Simulation summary

Within DFT (PBEsol), Ga5BAs6 in P3m1, trigonal is found to have a volume per atom of 21.5 Å3/atom.
Within MACE-MPA-0 (machine-learned potential), NiTiGe half-Heusler is found to have a volume per atom of 15.2 Å3/atom.